{"formula": "BiSb3", "sg": "Fm-3m", "xc": "r²SCAN+SOC", "remark": "doubtful: it includes the strain energy of another functional's geometry", "mixing energy relative to Sb and Bi in the Im-3m structure [meV/atom]": 6.742}